DFT results

Task: estimate the r2SCAN+rVV10 result for the etch step (*N)SiF3 + HF(g) + HF(g) → *NH + HF(g) + SiF4(g) (HF breaking the last Si-N back bond, with a second HF as the proton's relay; once the site has reacted with 2 HF; the site also has a dative bond) on β-Si3N4(0001) terminated with 6.0 NH2/nm² and 6.0 NH/nm² (surface area of 1.50 nm² per cell) (remark: the reference surface relaxed to a lower form).
Answer: zero-point correction to the reaction energy (from the separated reactants to the separated products) 0.09 eV